{"formula": "a Si dangling bond (backed by two Si and one O) near the interface of HfO2/SiO2 on Si(001)", "case": "0.6 Å into the Si from interface 1, the upper (001) face of Si against SiO2, total charge 0, reaction: Si• + H2O → Si-OH + H", "xc": "HISS", "remark": "one path at one site in one model; the molecule starts bonded to another atom; the released atom ends up bonded, not free; an end point may not be fully relaxed; not checked against measurements", "energy of the initial state relative to the neutral dangling bond alone and H2O in the gas [eV]": -1.59}